CuAuMnGeSe₄ (#82) was studied in HSE06, where its net magnetization equals 0.6 Bohr magnetons per atom. Within SOGGA, V₂MoS₅Te (#156) is found to have a net magnetization of 0.2 Bohr magnetons per atom. Within r²SCAN, LaRhCo₂ (#166) is found to have a net magnetization of 0.9 Bohr magnetons per atom. Within WC, MnNi₂Zn₄ (#166) is found to have a net magnetization of 0.5 Bohr magnetons per atom. Within vdW-DF-cx, FePb₂ (#69) is found to have a net magnetization of 0.0 Bohr magnetons per atom. RuTiAl (#107) (+6.75% shear strain between [110] and [001]) was studied in LAK, where its net magnetization equals 0.3 Bohr magnetons per atom. Co₂AuCu (#123) was studied in TPSS, where its net magnetization equals 0.9 Bohr magnetons per atom. TiCu3 (Pm-3m) was studied in PBEsol, where its net magnetization equals 0.2 Bohr magnetons per atom. Fe₂Ga₂S₅ (#164) (+2.4% uniaxial strain along [11-20]) was studied in optB86b-vdW (remark: not the ground state), where its net magnetization equals 0.8 Bohr magnetons per atom. NiPt₅Fe₂ (#139) was studied in HSEsol, where its net magnetization equals 1.4 Bohr magnetons per atom. Within r²SCAN, Mn3Co5RuBi3 (Imm2) is found to have a net magnetization of 1.4 Bohr magnetons per atom. Sr₂CuAgF₈ (#69) was studied in r²SCAN (remark: doubtful: two programs disagree under PBEsol), where its net magnetization equals 0.2 Bohr magnetons per atom.